compound	space group	theory	average volume per atom [Å^3/atom]
In4Hf9N6	P-3m1	r2SCAN meta-GGA	15.5
Na2Pd5SiI2Br2	I4/mmm	r2SCAN+rVV10	22.8
Pb$_{7}$NiAl$_{16}$Se$_{16}$S$_{16}$	P2	HSEsol	23.7
Ca$_{2}$AlTaO$_{6}$	P2$_{1}$/c	r2SCAN meta-GGA	11.1
AgMg$_{19}$Ge$_{20}$N$_{40}$	P1	r2SCAN meta-GGA	11.8
Ba8Ta16PoO23(PO4)16	C2	r2SCAN meta-GGA	14.2
ScAg$_{12}$	Im$\bar{3}$	r2SCAN meta-GGA	18.1
KLaSiO4	Pnma	HSE06 hybrid DFT	16.1